Calculated properties

According to optPBE-vdW, a (110)-oriented surface of orthorhombic Ag2CdS2Se2Si (No. 42) (11.3 Å slab) has an ionization potential of 6.0 eV.